Computed values

DFT (PBEsol) run on SrRhFeB2 (I-4m2) finished: lowest ω_opt(Γ) (< 0 if imaginary) = 101.7 1/cm
PBEsol+DMFT run on Ti2N (dititanium nitride) (R-3m, no. 166) finished: max. long-lived d moment (PM state) = 0.130 μB, max. d-shell μ_inst = 1.554 μB, ratio of the quasiparticle effective mass to the band mass = 1.210